Simulation summary

| Crystal | Symmetry | Theory | Result | experiment |
|---|---|---|---|---|
| mullite-type Bi<sub>2</sub>Fe<sub>4</sub>O<sub>9</sub> | - | PBEsol+DMFT at 600 K with no U on the anions | DMFT absorption onset (α = 5 μm⁻¹) in the insulating state 2.6 eV; optical absorption coefficient α at λ = 633 nm (DMFT) 1.3 per μm; reflectivity at 633 nm (DMFT) 16 %; paramagnetic band gap in the DMFT optical calculation 1.6 eV; solar absorptance α<sub>s</sub> of the 200 nm insulating film (DMFT) 24 % | band gap 2.1 eV (approximate value) |
| Sr<sub>2</sub>ScGaO<sub>5</sub> | Ima2 | Boltzmann equation in r2SCAN | off-diagonal fraction κ<sub>OD</sub>/κ<sub>L</sub> at 300 K (BTE, r2SCAN) 18.94 %; ratio of maximum to minimum directional lattice thermal conductivity at 300 K from the Boltzmann transport equation with the r2SCAN functional 1.03; lowest principal lattice thermal conductivity at 300 K from the phonon Boltzmann equation with r2SCAN force constants 3.05 W/(m K); average relative linewidth ⟨Γ/ω⟩ at 300 K from the r2SCAN phonon Boltzmann equation 3.25 %; r2SCAN direction-averaged lattice thermal conductivity κ<sub>L</sub> at 300 K 3.11 W/(m K) | - |